Within PBEsol ΔSCF on r2SCAN+rVV10 geometries, a surface In atom (bonded to 5 O, and to N of the adsorbate; 1.0 Å below the adsorbate-free surface's top heavy atom; one of 2 alike) beside intact adsorbed HfCp(NMe2)3 on pristine bixbyite-type In2O3(111) (adsorbate coverage of 0.56 per nm²) (remark: its lab check passed, but had no case like this; at best metastable, as a reacted form is lower) is found to have an In 3d5/2 core-level shift with respect to the substrate line of 0.08 eV.